Simulation summary

monoclinic zirconium(IV) oxide (space group P2₁/c, #14), N–Ti defect pair (NO–TiZr), charge +2, spin 1/2, on the O site with 3 Zr at a mean 2.09 Å, about C1 symmetry, nucleus: Zr with 7 O at 2.02 to 2.29 Å, 3.07 Å from the atom with the most spin
functional: HSE06
remark: not checked against measurements; the sign means little, as η is near 1
⁹¹Zr quadrupole coupling constant CQ: 28.3 MHz
EFG asymmetry parameter η: 0.99